We ran r2SCAN on the (Ta_Hf + H_i) complex in ordered Hf0.5Zr0.5O2 in Pc, monoclinic (net magnetization 1 μB (q = -1), 0 μB (q = -2), metastable geometry for q = -1) (remark: such values missed their lab check) and found that its reorganisation energy λ for q = -1, starting at the q = -2 equilibrium geometry is 1.08 eV, its Huang–Rhys factor in charge state -1, starting from the geometry of charge state -2 is 45, its effective phonon frequency ħΩ for charge state -1 in the -1/-2 configuration coordinate diagram is 19 meV, its reorganisation energy λ for q = -2, starting at the q = -1 equilibrium geometry is 0.96 eV, its Huang–Rhys factor in charge state -2, starting from the geometry of charge state -1 is 34 and its effective phonon frequency ħΩ for charge state -2 in the -1/-2 configuration coordinate diagram is 22 meV.
When Te_O in alpha-aluminium oxide (total spin moment of 1 μB in the +1 charge state and 0 μB in the 0 charge state) is calculated with HISS (remark: such values missed their lab check), the reorganisation energy λ for q = +1, starting at the q = 0 equilibrium geometry is 1.39 eV, the Huang–Rhys factor in charge state +1, starting from the geometry of charge state 0 is 33, the effective phonon frequency ħΩ for charge state +1 in the +1/0 configuration coordinate diagram is 35 meV, the reorganisation energy λ for q = 0, starting at the q = +1 equilibrium geometry is 1.50 eV, the Huang–Rhys factor in charge state 0, starting from the geometry of charge state +1 is 37 and the effective phonon frequency ħΩ for charge state 0 in the +1/0 configuration coordinate diagram is 33 meV.